Simulation summary

monoclinic Ta$_3$WSeTe$_7$ [Cm, no. 8] by LDA (remark: doubtful: the cell's symmetry or starting geometry may have kept it from a lower structure) -> density of states within about 0.4 eV of the Fermi level 0.597 states/eV per atom
tetragonal Au$_2$Ag$_3$ [I4/mmm, no. 139], Zn-for-Ag substitution (Zn$_{Ag}$) (next to 4 Ag and 8 Au), 1/15 substitution by vdW-DF-cx -> density of states within about 0.4 eV of the Fermi level 0.246 states/eV per atom
tetragonal Mg$_2$PdIn [P4/mmm, no. 123] by GGA-PBEsol -> density of states within about 0.4 eV of the Fermi level 0.336 states/eV per atom
monoclinic Ti$_5$Nb$_3$C$_2$N$_6$ [Pm, no. 6] by AM05 -> density of states within about 0.4 eV of the Fermi level 0.398 states/eV per atom
YRuCu [C2/m] by r²SCAN+SOC -> density of states within about 0.4 eV of the Fermi level 0.621 states/eV per atom
monoclinic Ni$_2$Cu$_3$AlIn$_4$ [Cm, no. 8] by GGA-PBEsol -> density of states within about 0.4 eV of the Fermi level 0.327 states/eV per atom, energy of mixing from Ni2Cu3Al5 and Ni2Cu3In5 in the Cm structure 7.289 meV/atom
monoclinic Ti$_3$TeSe$_2$ [C2/m, no. 12] by r²SCAN+D3(BJ) -> density of states within about 0.4 eV of the Fermi level 0.662 states/eV per atom, energy of mixing from TiTe and TiSe in the P4/nmm structure 11.64 meV/atom
tetragonal HfTa$_3$C$_4$ [I4/mmm, no. 139], neutral Ta-site vacancy (V$_{Ta}$) (site 2 of 2), 32-atom supercell by r²SCAN -> density of states within about 0.4 eV of the Fermi level 0.232 states/eV per atom
Y5Zr3N8 [R-3m] by vdW-DF2 -> density of states within about 0.4 eV of the Fermi level 0.218 states/eV per atom
Zr4IrRhCo2 [Amm2] by HSE -> density of states within about 0.4 eV of the Fermi level 0.357 states/eV per atom, energy of mixing from Zr2IrCo and Zr2RhCo in the Cmcm structure -0.535 meV/atom
orthorhombic MnCu$_{14}$Zn [Amm2, no. 38] by r²SCAN -> density of states within about 0.4 eV of the Fermi level 0.333 states/eV per atom, spin polarisation near the Fermi level -14.74 %, largest spin moment on one atom 3.977 μB
tetragonal Ag2CuSnSe4 [I-4] by vdW-DF2 -> density of states within about 0.4 eV of the Fermi level 0.544 states/eV per atom
tetragonal PdAuAgIn [P4$_2$/mmc, no. 131] by r²SCAN -> density of states within about 0.4 eV of the Fermi level 0.347 states/eV per atom
rhombohedral Ta$_6$Ru$_7$ [R-3m, no. 166] by r²SCAN+SOC -> density of states within about 0.4 eV of the Fermi level 1.082 states/eV per atom
hexagonal YNiZn$_4$ [P-6m2, no. 187] by HSE -> density of states within about 0.4 eV of the Fermi level 0.428 states/eV per atom
HfRuCoAl [F-43m], Zn substituting for Al, 1 in 8 by r²SCAN+SOC -> density of states within about 0.4 eV of the Fermi level 0.326 states/eV per atom
TaW3Mo3N7 [Cm], neutral W vacancy (site 1 of 3), 42-atom cell by HSE -> density of states within about 0.4 eV of the Fermi level 0.309 states/eV per atom
tetragonal Pt$_2$Pd$_3$ [I4/mmm, no. 139] by r²SCAN -> density of states within about 0.4 eV of the Fermi level 1.597 states/eV per atom
trigonal Hf$_6$NS [P-31c, no. 163] by r²SCAN -> density of states within about 0.4 eV of the Fermi level 0.469 states/eV per atom
monoclinic ordered Hf$_{0.5}$Zr$_{0.5}$Se$_{0.5}$Te$_{1.5}$ [Cm, no. 8] by r²SCAN+D3(BJ) -> density of states within about 0.4 eV of the Fermi level 0.184 states/eV per atom
tetragonal ordered TiVGe$_{0.5}$Si$_{0.5}$ [P4mm, no. 99] by vdW-DF3-opt2 -> density of states within about 0.4 eV of the Fermi level 0.600 states/eV per atom
triclinic Pt$_3$PdNi$_7$ [P1, no. 1] by GGA-PBEsol -> density of states within about 0.4 eV of the Fermi level 1.466 states/eV per atom, spin polarisation near the Fermi level -52.08 %, largest spin moment on one atom 0.741 μB
tetragonal Mg$_4$GaPb [P4/mmm, no. 123] by r²SCAN -> density of states within about 0.4 eV of the Fermi level 0.327 states/eV per atom, shear modulus (Hill average) 27.62 GPa, Young's modulus (Hill average) 68.48 GPa, elastic constant C11 81.41 GPa, elastic constant C12 20.61 GPa, elastic constant C13 28.16 GPa
tetragonal Ti$_2$Rh [I4/mmm, no. 139] by WC -> density of states within about 0.4 eV of the Fermi level 0.658 states/eV per atom
tetragonal SrPt$_2$Cd$_4$ [P4$_2$/mnm, no. 136], Pd-for-Pt substitution (Pd$_{Pt}$), 1/8 substitution by HSE -> density of states within about 0.4 eV of the Fermi level 0.314 states/eV per atom
trigonal Pt$_2$NiCuAl$_6$ [P3m1, no. 156], neutral Al-site vacancy (V$_{Al}$) (next to 3 Ni and 3 Pt), 30-atom supercell by HSE03 -> density of states within about 0.4 eV of the Fermi level 0.221 states/eV per atom
rhombohedral Ca$_4$Ni [R-3m, no. 166], Zn-for-Ni substitution (Zn$_{Ni}$), 1/7 substitution by r²SCAN -> density of states within about 0.4 eV of the Fermi level 0.749 states/eV per atom
monoclinic Pt$_4$Ni$_3$Al$_2$ [C2/m, no. 12], neutral Al-on-Ni antisite (Al$_{Ni}$) (next to 3 Al, 3 Ni and 6 Pt), 36-atom supercell by r²SCAN+rVV10 -> density of states within about 0.4 eV of the Fermi level 0.851 states/eV per atom
D022 TaAl$_3$ [I4/mmm, no. 139], Pt-for-Al substitution (Pt$_{Al}$) (site 2 of 2), 1/27 substitution by GGA-PBEsol -> density of states within about 0.4 eV of the Fermi level 0.278 states/eV per atom
tetragonal YPd$_2$Zn$_4$ [P4$_2$/mnm, no. 136] by r²SCAN -> density of states within about 0.4 eV of the Fermi level 0.347 states/eV per atom
tetragonal TiCu$_4$ZnAl$_2$ [P4/mmm, no. 123], neutral Al-on-Zn antisite (Al$_{Zn}$), 32-atom supercell by HSE -> density of states within about 0.4 eV of the Fermi level 0.314 states/eV per atom
AuInSn [F-43m] by GGA-PBEsol (remark: doubtful) -> density of states within about 0.4 eV of the Fermi level 0.381 states/eV per atom